r2SCAN+rVV10 gives a Ti atom (bonded to 4 I) of gaseous titanium tetraiodide (TiI4) (molecule in vacuo) a bond length Ti-I of 2.54 Å.